Computed values

According to PBEsol, C8 O4 S2 (Pnnm) (in the C8O4Se2 lattice) (remark: doubtful) has a hole effective mass (harmonic mean over directions) of 2.454 m_e.

According to r2SCAN, LiNaAl2Se4 (I-42m) has a hole effective mass (harmonic mean over directions) of 1.181 m_e, a modulus of rigidity (Hill average) of 12.56 GPa, a Hill-averaged Young's modulus of 34.22 GPa, an elastic stiffness coefficient c11 of 55.97 GPa and an elastic stiffness coefficient c12 of 45.73 GPa.

At the LDA level, Ca1 Hf1 La2 O6 (P-6m2) (remark: doubtful: the gap is so narrow that the bands may be inverted) shows a hole effective mass (harmonic mean over directions) of 7.348 m_e.

At the LDA level, N5 Ta3 (Cmcm) ([001], [010] shear strain component = +2.25%) shows a hole effective mass (harmonic mean over directions) of 0.538 m_e.